First-principles data

| Formula | Space group | System | Theory | Result | experiment |
|---|---|---|---|---|---|
| In2AlGaO6 | Cm | - | DFT-PBE | density 5.601 g/cm³; mean distance to the nearest neighbour 1.889 Å; lattice constant a 13.12 Å; lattice constant b 3.229 Å; lattice constant c 6.030 Å; β of the conventional cell 101.4 ° | - |
| MoSi<sub>8</sub>Ta<sub>2</sub>W | Cmm2 | (010) surface, 12.0 Å film | DFT-PBE | work function 4.30 eV | - |
| low quartz (silica) | - | (0001) surface, 9.1 Å film | DFT-PBE | ionization energy 8.58 eV | SiO2 (amorphous): ionisation energy = 9.4 eV |
| orthorhombic perovskite SZO | Pnma | (100) surface, 8.8 Å film | DFT-PBE | surface energy 1.10 J/m² | - |
| Cr2MoS6 | C2/m | - | PBE+D3(BJ) | mean spacing of the layers 5.502 Å | - |
| CGeSi<sub>2</sub> | Pmn2<sub>1</sub> | (100) surface, 8.5 Å film | DFT-PBEsol | electron affinity 4.51 eV | - |
| NiB | Cmcm | neutral Ni vacancy, 24-atom cell | DFT (LDA) | density of states within about 0.4 eV of the Fermi level 0.320 states/eV per atom | - |
| In<sub>4</sub>MgO<sub>8</sub>Zn | F-43m | - | SevenNet-0 (machine-learned potential) | formation energy -1.73 eV per atom | - |